DFT results

[HSE] hexagonal thallium bismuth ditelluride in P6₃/mmc: calculated band gap = 0.94 eV